DFT results

[LDA] LiCl [F-43m], (110) surface, 3.8 Å film: conduction band minimum below the vacuum level = 2.06 eV
[HISS] CdSn5Se6 [C2/m], (010) surface, 12.5 Å film: conduction band minimum below the vacuum level = 3.72 eV
[HSE12s] Al₂AuAgO₄ [No. 187], (112̄0) surface plane, film thickness 7.2 Å: conduction band minimum below the vacuum level = 3.24 eV
[HSE06] CrAsTe [Pca21], (100) surface, 6.3 Å film: conduction band minimum below the vacuum level = 4.71 eV
[HSE06] Eu₂PBr [No. 166], (112̄0) surface plane, film thickness 8.4 Å (remark: doubtful): conduction band minimum below the vacuum level = 2.41 eV
[HISS] lead(II) telluride, (112̄0) slab, ~11 Å thick: conduction band minimum below the vacuum level = 4.30 eV
[r2SCAN] BiIn₂Te [No. 63], (001) surface plane, film thickness 12.4 Å: conduction band minimum below the vacuum level = 4.06 eV
[HSE06] Te₂As₂S, free-standing 2D crystal: conduction band minimum below the vacuum level = 5.10 eV
[PBEsol] LaLi₂NaP₂ [No. 164], (112̄0) surface plane, film thickness 10.7 Å: conduction band minimum below the vacuum level = 2.82 eV
[r2SCAN] ordered SnSe₀.₂₅Te₀.₇₅ [No. 13], (010) surface plane, film thickness 8.8 Å: conduction band minimum below the vacuum level = 3.99 eV
[r2SCAN] tin(II) selenide, free-standing 2D crystal: conduction band minimum below the vacuum level = 3.27 eV
[r2SCAN+rVV10] CoSb₂O₃Br₂, free-standing 2D crystal: conduction band minimum below the vacuum level = 3.92 eV
[r2SCAN+SOC] SrScIn [P4/nmm], (100) surface, 4.9 Å film: conduction band minimum below the vacuum level = 2.43 eV
[optB88-vdW] Sr₃SeTe₂ [No. 71], (001) surface plane, film thickness 13.8 Å: conduction band minimum below the vacuum level = 2.38 eV
[HSE06] Sn₃Se₃S, free-standing 2D crystal: conduction band minimum below the vacuum level = 4.51 eV
[r2SCAN] KZnP [P-6m2], (11-20) surface, 12.1 Å film: conduction band minimum below the vacuum level = 2.17 eV
[PBEsol] Zn₃S₂Se [No. 156], (112̄0) surface plane, film thickness 3.9 Å: conduction band minimum below the vacuum level = 3.27 eV
[HSE06] ZrBrCl, chlorine-site selenium (SeCl) in a sheet, 25% Se-doped (remark: doubtful): conduction band minimum below the vacuum level = 4.34 eV
[r2SCAN+rVV10] gallium(II) iodide [No. 5], (100) surface plane, film thickness 8.2 Å: conduction band minimum below the vacuum level = 3.60 eV
[HSE06] Pt2SSe3, neutral Pt vacancy (next to 2 S and 4 Se) in a sheet, 24-atom cell: conduction band minimum below the vacuum level = 4.84 eV
[HSE06] ordered Mg₀.₂Cd₀.₄Zn₀.₄S [No. 8], (010) surface plane, film thickness 7.9 Å: conduction band minimum below the vacuum level = 3.50 eV
[r2SCAN+SOC] Zn₆S₅Se [No. 157], (101̄0) surface plane, film thickness 11.4 Å: conduction band minimum below the vacuum level = 3.41 eV
[vdW-DF] KTaO3 [C2/c], (001) surface, 10.5 Å film: conduction band minimum below the vacuum level = 2.23 eV
[TM] Ca4GeS5, (100) film, about 9 Å thick (on the ordered crystal's own axes), with Cd for the outermost Ca: conduction band minimum below the vacuum level = 3.63 eV
[LDA] W₂Ca₃N₆ [No. 139], (101) surface plane, film thickness 7.6 Å: conduction band minimum below the vacuum level = 3.40 eV
[BEEF-vdW] PdRb₂H₄ [No. 136], (100) surface plane, film thickness 14.5 Å: conduction band minimum below the vacuum level = 1.90 eV
[r2SCAN+D3(BJ)-ATM] ordered Hf₀.₂Zr₀.₈Se₂ [No. 12], free-standing 2D crystal, 2L: conduction band minimum below the vacuum level = 5.16 eV
[revTPSS] CrCa₂N₃ [No. 2], (100) surface plane, film thickness 14.1 Å: conduction band minimum below the vacuum level = 1.62 eV
[HSEsol] chalcopyrite zinc germanium dinitride, (110) surface plane, film thickness 6.4 Å: conduction band minimum below the vacuum level = 3.94 eV
[TASK] SnPb₂Mg₂S₅ [No. 166], (112̄0) surface plane, film thickness 7.9 Å: conduction band minimum below the vacuum level = 2.39 eV
[TASK] lanthanum triiodide [No. 63], free-standing 2D crystal, 2L: conduction band minimum below the vacuum level = 3.30 eV
[MGGAC] ZrHf₂S₄Se₂ [No. 5], free-standing 2D crystal, 1-layer: conduction band minimum below the vacuum level = 5.23 eV